First-principles data

Within DFT (LDA), Mg1 Pd3 Ti2 (P4/mmm, #123) (at the lattice parameters of MgSc2Pd3) is found to have a N(E) within ~0.2 eV of EF of 1.290 states/eV per atom and a max. atomic spin moment ms of 0.000 μB.

Within LDA+SOC, Si2CGe (P63mc) (-0.75% biaxial strain in the (0001) plane) is found to have a N(E) within ~0.2 eV of EF of 0.191 states/eV per atom.

Cu2ZrAs2 (P-3m1) was studied in DFT (LDA), where its N(E) within ~0.2 eV of EF equals 0.171 states/eV per atom.

Within rVV10, Mo1 S3 Se1 V1 (P3m1, #156) is found to have a N(E) within ~0.2 eV of EF of 0.323 states/eV per atom, a spin polarization around the Fermi energy of -63.36 %, a polycrystalline shear modulus in the Voigt-Reuss-Hill approximation of 29.99 GPa, a Hill Young's modulus EH of 75.64 GPa, a c11 of 176.8 GPa and a c12 of 49.24 GPa.

As measured, unstrained Fe0.5Ni0.5 (alloy, Fm-3m) has an ordered moment of 2.6 μB (for Fe, neutron diffraction and magnetometry). L10 NiFe (P4/mmm, #123) (-3% axial strain in the [100] direction) was studied in DFT (LDA), where its N(E) within ~0.2 eV of EF equals 0.905 states/eV per atom, its average electron speed at the Fermi level equals 3.398 10⁵ m/s, its spin polarization around the Fermi energy equals 3.79 %, its max. atomic spin moment ms equals 2.188 μB and its uniaxial stress (tension positive) equals -12.49 GPa.

Within MS1, B2 Ti3 (P4/mbm, #127) (at the lattice parameters of V3B2) is found to have a N(E) within ~0.2 eV of EF of 0.901 states/eV per atom.

C1 Hf2 N2 V1 (Imm2, #44) (at the lattice parameters of Hf2TiCN2) was studied in HISS, where its N(E) within ~0.2 eV of EF equals 0.152 states/eV per atom.

Within DFT (LDA), Al1 Rh2 Zn1 (P4/mmm, #123) is found to have a N(E) within ~0.2 eV of EF of 0.262 states/eV per atom and an average electron speed at the Fermi level of 7.536 10⁵ m/s.

cubic Laves phase TaCr2 (+2% strain along the [111] axis, no transverse cell relaxation) was studied in BEEF-vdW, where its N(E) within ~0.2 eV of EF equals 1.055 states/eV per atom, its E(ε) − E(0) equals 5.720 meV/atom and its uniaxial stress (tension positive) equals 6.838 GPa.

Within HSEsol, Ni2 Si2 Zr1 (I4/mmm, #139) is found to have a N(E) within ~0.2 eV of EF of 0.355 states/eV per atom.

Bi1 Co1 S1 (Pmn21, #31) (+2.25% biaxial strain parallel to (010)) was studied in DFT-PBEsol, where its N(E) within ~0.2 eV of EF equals 0.460 states/eV per atom, its E(ε) − E(0) equals 10.07 meV/atom and its mean in-plane stress (negative in compression) equals 3.990 GPa.

Br4 O1 Tl1 W1 (C2/m, #12) (-0.8% biaxial strain parallel to (100)) was studied in rVV10, where its N(E) within ~0.2 eV of EF equals 0.902 states/eV per atom, its E(ε) − E(0) equals 1.490 meV/atom and its mean in-plane stress (negative in compression) equals -1.154 GPa.

Ni2CuSn (I4/mmm) (+2% biaxial strain in the (001) plane, other dimensions held) was studied in SCAN+rVV10, where its N(E) within ~0.2 eV of EF equals 0.558 states/eV per atom, its average electron speed at the Fermi level equals 5.227 10⁵ m/s, its E(ε) − E(0) equals 9.538 meV/atom and its mean in-plane stress (negative in compression) equals 6.085 GPa.

Within DFT (LDA), Cd1 Sn1 Te2 (R-3m, #166) is found to have a N(E) within ~0.2 eV of EF of 0.284 states/eV per atom and an average electron speed at the Fermi level of 6.030 10⁵ m/s.

Within r2SCAN+rVV10, B2 C1 Ir2 La1 (I4/mmm, #139) is found to have a N(E) within ~0.2 eV of EF of 0.382 states/eV per atom.

RuPtO4 (Cmmm) (-1.2% biaxial strain in the (001) plane) was studied in DFT-HSE06 (remark: doubtful: the run may have ended in a false, metastable or unconverged electronic or spin state), where its N(E) within ~0.2 eV of EF equals 0.206 states/eV per atom.